- VFeNiGa (I4̄m2): r²SCAN nearest neighbours (Fe–Ga) 2.50 Å, nearest neighbours (V–Fe) 2.50 Å, nearest neighbours (V–Ni) 2.50 Å